DFT results

Within PBEsol, TaNbCN (space group R3m) (-1% biaxial strain in the (10-10) plane) is found to have a volume of 11 Å³/atom.
InGaSb2 (space group P3m1) was studied in PET-OMAD-S+D3(BJ) (machine-learned potential), where its volume equals 30 Å³/atom.
hexagonal WMoSe2Te2 (space group P-6m2, No. 187) was studied in PBE+D3(BJ), where its volume equals 22 Å³/atom.
Within PBE+U, monoclinic Sr2MnAlF9 (space group P21, No. 4) is found to have a volume of 14 Å³/atom.